[vdW-DF3-opt2] NbSe2 (No. 194), bismuth incorporated on the niobium sublattice (Bi(Nb)) (site 2 of 2), 1/12 substitution: substitutional energy = 3.56 eV